Calculated properties

Compound, Case, Functional, Remark, Result
amorphous In-Zn-O with In:Zn = 1:2, "O atom (bonded to 2 In and 2 Zn; 3.72 Å from the defect) at interstitial H (charge -1; as H on metal; nearest metals Zn at 1.6 Å, In at 1.9 Å, Zn at 2.7 Å, Zn at 2.8 Å and Zn at 2.8 Å)", HSE06 on r2SCAN geometries, such values missed their lab check; a learned potential made the glass; the structure isn't a minimum in HSE06; usually not the lowest form at this charge, ¹⁷O quadrupole coupling constant (C_Q) 2.71 MHz
amorphous oxide with a metal composition of In:Ga:Zn = 10:1:1, "O atom (bonded to 3 In and 1 Zn at 2.09 to 2.21 Å), defect-free, quenched sample 1", LAK on r2SCAN geometries, such values missed their lab check; a learned potential made the glass, ¹⁷O quadrupole coupling constant (C_Q) 1.97 MHz
amorphous oxide with a metal composition of In:Ga:Zn = 1:2:1, "O atom (bonded to 1 In and 2 Ga at 1.88 to 2.04 Å), defect-free, quenched sample 4", r2SCAN, such values missed their lab check; a learned potential made the glass, ¹⁷O quadrupole coupling constant (C_Q) 3.61 MHz; quadrupole asymmetry parameter η 0.59
amorphous InGaZnO4 (a-InGaZnO4), "O atom (bonded to 2 In and 1 Ga; 3.13 Å from the defect) at interstitial H (charge -1; as a hydroxyl; nearest metals Ga at 2.4 Å, Ga at 2.6 Å, Zn at 2.9 Å, In at 2.9 Å and Zn at 3.0 Å)", LAK on r2SCAN geometries, "such values missed their lab check; a learned potential made the glass; it may ionize in a larger cell; metals trap two of the electrons, and in HSE06 such forms are almost never as stable as charge +1; includes a lasting rearrangement of the glass", ¹⁷O quadrupole coupling constant (C_Q) 4.49 MHz
amorphous oxide with a metal composition of In:Ga:Zn = 5:1:6, "O atom (bonded to 1 In and 3 Zn; 3.07 Å from the defect) at an O vacancy (charge 0; the missing O was bonded to 1 In, 1 Ga and 2 Zn; nearest metals Ga at 1.5 Å, In at 2.0 Å, Zn at 2.1 Å, Zn at 2.8 Å and Zn at 2.9 Å)", LAK on r2SCAN geometries, such values missed their lab check; a learned potential made the glass, ¹⁷O quadrupole coupling constant (C_Q) 2.25 MHz
amorphous oxide with a metal composition of In:Ga:Zn = 1:3:2, "O atom (bonded to 1 In and 2 Ga; 3.01 Å from the defect) at an O vacancy holding one H (charge +1; as H on metal; the missing O was bonded to 2 Ga and 1 Zn; nearest metals Ga at 1.7 Å, Zn at 1.9 Å, Ga at 2.1 Å, Ga at 2.9 Å and In at 3.5 Å)", LAK on r2SCAN geometries, such values missed their lab check; a learned potential made the glass, ¹⁷O quadrupole coupling constant (C_Q) 4.73 MHz
amorphous In-Ga oxide (In:Ga = 1:1), "O atom (bonded to 3 In and 1 Ga at 1.90 to 2.36 Å), defect-free, quenched sample 1", r2SCAN with semicore states, such values missed their lab check; a learned potential made the glass, ¹⁷O quadrupole coupling constant (C_Q) -3.19 MHz
amorphous oxide with a metal composition of In:Ga:Zn = 2:1:2, "O atom (bonded to 2 In and 2 Zn; 3.30 Å from the defect) at an O vacancy holding one H (charge -1; as H on metal; the missing O was bonded to 2 In and 2 Zn; nearest metals In at 2.2 Å, In at 2.2 Å, Zn at 2.5 Å, Zn at 2.9 Å and Zn at 3.0 Å)", LAK on r2SCAN geometries, "such values missed their lab check; a learned potential made the glass; it may ionize in a larger cell; metals trap two of the electrons, and in HSE06 such forms are almost never as stable as charge +1; includes a lasting rearrangement of the glass", ¹⁷O quadrupole coupling constant (C_Q) 2.14 MHz
amorphous In-Zn-O with In:Zn = 2:1, "O atom (bonded to 3 In and 1 Zn; 3.24 Å from the defect) at an O vacancy (charge 0; the missing O was bonded to 3 In; nearest metals In at 1.6 Å, In at 2.0 Å, In at 2.3 Å, In at 3.6 Å and In at 3.6 Å)", r2SCAN, such values missed their lab check; a learned potential made the glass; it may ionize in a larger cell, ¹⁷O quadrupole coupling constant (C_Q) -2.77 MHz; quadrupole asymmetry parameter η 0.73
amorphous In-Zn-O with In:Zn = 1:5, "O atom (bonded to 1 In and 3 Zn; 2.90 Å from the defect) at an O vacancy holding one H (charge -1; as H on metal; the missing O was bonded to 4 Zn; nearest metals Zn at 1.8 Å, Zn at 1.9 Å, Zn at 2.1 Å, Zn at 2.7 Å and Zn at 3.1 Å)", HSE06 on r2SCAN geometries, "such values missed their lab check; a learned potential made the glass; it may ionize in a larger cell; metals trap two of the electrons, and in HSE06 such forms are almost never as stable as charge +1", ¹⁷O quadrupole coupling constant (C_Q) 2.76 MHz
amorphous In-Ga-O with In:Ga = 3:1, "O atom (bonded to 2 In and 2 Ga; 3.79 Å from the defect) at interstitial H (charge -1; as a hydroxyl; nearest metals Ga at 2.5 Å, Ga at 2.5 Å, In at 2.5 Å, In at 2.6 Å and In at 2.7 Å)", HSE06 on r2SCAN geometries, "such values missed their lab check; a learned potential made the glass; metals trap two of the electrons, and in HSE06 such forms are almost never as stable as charge +1", ¹⁷O quadrupole coupling constant (C_Q) -3.04 MHz
amorphous In-Ga-O with In:Ga = 1:2, "O atom (bonded to 2 In and 2 Ga; to 2 In and 1 Ga without the defect; 2.93 Å from the defect) at an O vacancy holding one H (charge -1; as H on metal; the missing O was bonded to 2 In and 2 Ga; nearest metals Ga at 1.9 Å, Ga at 2.4 Å, In at 2.5 Å, In at 2.6 Å and In at 2.7 Å)", r2SCAN, "such values missed their lab check; a learned potential made the glass; metals trap two of the electrons, and in HSE06 such forms are almost never as stable as charge +1", ¹⁷O quadrupole coupling constant (C_Q) 3.13 MHz; quadrupole asymmetry parameter η 0.30
amorphous oxide with a metal composition of In:Ga:Zn = 2:2:1, "O atom (bonded to 2 In, 1 Ga and 1 Zn at 1.96 to 2.30 Å), defect-free, quenched sample 5", r2SCAN, such values missed their lab check; a learned potential made the glass, ¹⁷O quadrupole coupling constant (C_Q) 1.47 MHz; quadrupole asymmetry parameter η 0.77
amorphous oxide with a metal composition of In:Ga:Zn = 1:1:4, "O atom (bonded to 1 Ga and 3 Zn; 3.44 Å from the defect) at an O vacancy (charge 0; the missing O was bonded to 4 Zn; nearest metals Zn at 1.7 Å, Zn at 1.9 Å, Zn at 1.9 Å, Zn at 3.0 Å and In at 3.4 Å)", r2SCAN, such values missed their lab check; a learned potential made the glass, ¹⁷O quadrupole coupling constant (C_Q) 3.37 MHz; quadrupole asymmetry parameter η 0.44
amorphous In-Ga-Zn oxide (In:Ga:Zn = 4:2:3), "O atom (bonded to 2 In and 1 Zn; 2.96 Å from the defect) at interstitial H (charge -1; as H on metal; nearest metals In at 1.8 Å, In at 2.0 Å, Ga at 2.8 Å, Zn at 3.3 Å and Zn at 3.4 Å)", HSE06 on r2SCAN geometries, such values missed their lab check; a learned potential made the glass; usually not the lowest form at this charge; includes a lasting rearrangement of the glass, ¹⁷O quadrupole coupling constant (C_Q) 6.13 MHz
amorphous In-Zn-O with In:Zn = 5:1, "O atom (bonded to 3 In and 1 Zn; 2.87 Å from the defect) at interstitial H (charge +1; as a hydroxyl; nearest metals Zn at 2.2 Å, In at 2.5 Å, In at 2.5 Å, Zn at 2.7 Å and In at 2.8 Å)", HSE06 on r2SCAN geometries, such values missed their lab check; a learned potential made the glass, ¹⁷O quadrupole coupling constant (C_Q) -1.75 MHz